Computed values

PBE0 predicts that Hg4SrZn3O8 (space group R-3m) (remark: doubtful: it includes the strain energy of another functional's geometry) has a mixing enthalpy with respect to R-3m HgZnO2 and R-3m HgSrO2 of 59.13 meV atom⁻¹.
HSE06 gives Ti3Fe5RuSiGe2 (space group Cm) a cell volume per atom of 11.9 Å³ per atom.